Compound; Symmetry; Case; Functional; Remark; Result
Pb2HfZrO6; P4mm; (2,2) superlattice; DFT (PBE); doubtful: it includes the strain energy of another functional's geometry; formation enthalpy -2.53 eV atom⁻¹
PbGeSn2S2Se2; P4/mmm; (2,2) superlattice; DFT (PBE); -; calculated band gap 0.00 eV
MnCoPt3Ni3; Pmm2; (1,1) superlattice; r2SCAN meta-GGA; -; net magnetization 1.18 Bohr magnetons per atom
MoReS2Te2; Cm; -; DFT-LDA; -; calculated band gap 0.00 eV
BaPbHf2O6; P4/mmm; -; SevenNet-0 (machine-learned potential); -; "Voigt–Reuss–Hill shear modulus 87.03 GPa; isotropic Young's modulus in the Voigt–Reuss–Hill (VRH) scheme 222.1 GPa; elastic modulus C11 306.0 GPa; elastic modulus C12 97.03 GPa; elastic modulus C13 92.37 GPa; elastic modulus C33 309.3 GPa"
ordered In0.5Ga0.5Sb; P-4m2; (2,2) superlattice; PET-OMat-S (machine-learned potential); -; θD from the mean sound velocity 207.7 K
tungsten(IV) selenide; -; 2D slab, bilayer, one layer rotated by 180°, Se at the hollow site; r2SCAN meta-GGA; -; E_vac − E_CBM 3.65 eV
MoSeTe; -; sheet, two layers, turned 180°, Te over Mo; r2SCAN meta-GGA; -; calculated lowest direct band-gap energy E_dir 0.730 eV